Calculated properties

[r2SCAN] InGaZnO4 with an amorphous structure, O atom (bonded to 2 In and 1 Ga; 3.77 Å from the defect) (the higher in coupling of 2 such) at interstitial H (charge +1; as a hydroxyl; nearest metals Ga at 2.3 Å, In at 2.7 Å, In at 2.8 Å, Ga at 2.8 Å and In at 3.0 Å) (remark: such values missed their lab check; a learned potential made the glass): quadrupole coupling C_Q of ¹⁷O = 5.85 MHz, field-gradient asymmetry η = 0.73